Simulation summary

| Compound | System | Theory | Remark | Result |
|---|---|---|---|---|
| isolated Co⁰–Pd⁰ atom pair | lowest electronic state found, relative to the separated-atom limit | scalar-relativistic CCSD(T) | not checked against measurements | potential energy of interaction with the atoms 1.3 Å apart 28.45 eV; potential energy of interaction with the atoms 1.4 Å apart 17.65 eV; potential energy of interaction with the atoms 1.8 Å apart 0.791 eV; potential energy of interaction with the atoms 2 Å apart -1.071 eV |
| coherent, periodic (001) multilayer of perovskite-phase SrTiO$_{3}$ and BaTiO$_{3}$ | 1 and 3 cation planes in turn, stress-free, space group Cm | r2SCAN+rVV10 | not checked against measurements | avg. bond distance for Ba 2.824 Å; d$_{min}$ of Ba bonds 2.762 Å; effective number of neighbours coordinating barium 11.9; maximum atomic displacement of Ba relative to its ideal position 0.12 Å; avg. bond distance for Sr 2.761 Å; d$_{min}$ of Sr bonds 2.667 Å |